DFT results

With r²SCAN, we obtain for the (110) surface of BaCuBi (I41md) (6.6 Å film) a surface formation energy of 0.5 J m⁻².